First-principles data

formula; method; remark; result
CuTe(001) (Pmmn) on top of Cu(111) (Fm-3m), lattice match 3; r²SCAN+rVV10; -; "work of separation (WoS) 1.02 J/m^2; d_min (film–substrate) 2.57 Å; work function of the film minus that of the substrate -0.363 eV"
Y3Ge5(011) (Fdd2) on top of PrMg(100) (Pm-3m); r²SCAN+rVV10; -; "work of separation (WoS) 2.65 J/m^2; d_min (film–substrate) 3.00 Å; work function of the film minus that of the substrate 1.89 eV"
BP(100) (F-43m) on top of GeS(100) (Pnma); r²SCAN+rVV10; -; "work of separation (WoS) 2.11 J/m^2; d_min (film–substrate) 1.83 Å; interfacial dipole 0.323 eV"
Pnnm RuAs2(101) on Fm-3m KCl(100); r²SCAN+rVV10; -; "work of separation (WoS) 0.309 J/m^2; d_min (film–substrate) 3.19 Å; interfacial dipole 0.979 eV"
MgPd(110) (Pm-3m) on top of ZnSiO3(110) (C2/c); r²SCAN+rVV10; this method failed a lab check: work of separation; work of separation (WoS) 1.44 J/m^2
Nb4O5(100) (P42/nmc) on top of GaPO4(10-12) (P3121); r²SCAN+rVV10; this method failed a lab check: work of separation; work of separation (WoS) 2.64 J/m^2
ZnSe(110) (F-43m) on top of Sr2NBr(10-14) (R-3m); r²SCAN+rVV10; -; "work of separation (WoS) 0.726 J/m^2; d_min (film–substrate) 1.89 Å; interfacial dipole 2.06 eV"
P42/mnm TiO2(110) on P-6m2 GaSe(0001); r²SCAN+rVV10; -; "work of separation (WoS) 0.276 J/m^2; d_min (film–substrate) 3.02 Å; interfacial dipole 0.359 eV"
P63/mmc Mg(0001) on Pnma CaTiO3(001); r²SCAN+rVV10; this method failed a lab check: work of separation; work of separation (WoS) 1.03 J/m^2
Nb3Au(111) (Pm-3n) on top of Pt(111) (Fm-3m); r²SCAN+rVV10; -; "work of separation (WoS) 5.26 J/m^2; d_min (film–substrate) 2.54 Å; work function of the film minus that of the substrate -1.86 eV"
P42/mnm RuIn3(100) on Fm-3m SrO(100); r²SCAN+rVV10; -; "work of separation (WoS) 0.876 J/m^2; d_min (film–substrate) 2.29 Å; interfacial dipole 2.58 eV"
V(111) (Im-3m) on top of BaSe3(100) (P-421m); r²SCAN+rVV10; this method failed a lab check: work of separation; work of separation (WoS) 4.29 J/m^2
Co(0001) (P63/mmc) on top of Th(111) (Fm-3m); r²SCAN+rVV10; -; "work of separation (WoS) 3.61 J/m^2; d_min (film–substrate) 2.63 Å; work function of the film minus that of the substrate 1.64 eV"
Ba3SnO(110) (Pm-3m) on top of MoS2(0001) (R3m); r²SCAN+rVV10; this method failed a lab check: work of separation; work of separation (WoS) 0.679 J/m^2
In(101) (I4/mmm) on top of NbIr(100) (P4/mmm), lattice match 3; r²SCAN+rVV10; -; "work of separation (WoS) 3.21 J/m^2; d_min (film–substrate) 2.72 Å; work function of the film minus that of the substrate -0.516 eV"
R-3m RbLuO2(10-14) on Cmcm Ta3N5(001); r²SCAN+rVV10; -; "work of separation (WoS) 1.57 J/m^2; d_min (film–substrate) 1.95 Å; interfacial dipole -2.53 eV"